With r²SCAN+rVV10, we obtain for NpBr$_3$F (Ima2) a ΔE$_f$ of -2.15 eV/atom. Calculations on Mg$_6$Sn$_2$Ge (Immm) with DFT-r2SCAN yield an electron effective mass of 0.29 mₑ.